Calculated properties

According to ωB97M-V/SMD//B3LYP-D4 with no outer waters, the [Bi(H2PO4)2(H2O)4]⁺ cation in water (distorted pentagonal pyramidal, singlet, ligand bound by 2 phosphoryl O, protonated at phosphoryl O ×4; ligand, in any protonation state: phosphate) has a lowest Wiberg bond order from Bi to the ligand's phosphoryl O of 0.36, a highest Wiberg bond order from Bi to the ligand's phosphoryl O of 0.52, a lowest Wiberg bond order from Bi to water of 0.20 and a highest Wiberg bond order from Bi to water of 0.27.